reduced-density amorphous InGaZnO4 (ρ = 5.24 g cm⁻³), In atom (neighbours O at 2.11, 2.13, 2.13, 2.16 and 2.21 Å; nearest metal Zn at 3.02 Å; 6.9 Å from the defect) at an O vacancy holding one H (charge 0; as H on metal; the missing O was bonded to 2 Ga and 1 Zn; nearest metals Ga at 1.8 Å, Ga at 1.8 Å, In at 3.0 Å, Zn at 3.1 Å and Zn at 4.0 Å) / LAK on r2SCAN geometries (remark: not checked against measurements; a learned potential made the glass; the isotropic part lacks core polarization; this form is never the stable one in HSE06) / isotropic ¹¹⁵In hyperfine coupling: 35.0 MHz / principal ¹¹⁵In hyperfine value (smallest in size): 34.2 MHz / principal ¹¹⁵In hyperfine value (middle in size): 34.2 MHz / principal ¹¹⁵In hyperfine value (largest in size): 36.7 MHz